| Crystal | Space group | Case | Method | Average DOS within approximately ±0.2 eV of the Fermi level [states/eV per atom] |
|---|---|---|---|---|
| Mo6 Ni7(10-11) slab | R-3m, #166 | film 4.0 angstroms in thickness | PBEsol | 1.220 |